Crystal, Space group, Theory, Compound formation energy per barium atom in the random phase approximation [eV]
Al4Ba, "I4/mmm, tetragonal", derived from the RPA on formation and cohesion (on PBEsol's orbitals), -1.59